An O atom (bonded to 3 In and 1 Ga; 3.50 Å from the defect) at an O vacancy (charge +2; the missing O was bonded to 2 Ga and 1 Zn; nearest metals Zn at 2.3 Å, Ga at 2.5 Å, Ga at 2.7 Å, In at 3.3 Å and Ga at 3.8 Å) in a-InGaZnO$_{4}$ (low density, 5.24 g/cc) was studied in LAK on r2SCAN geometries (remark: such values missed their lab check; a learned potential made the glass; includes a lasting rearrangement of the glass), where its ¹⁷O NMR quadrupolar coupling parameter C_Q equals -2.33 MHz.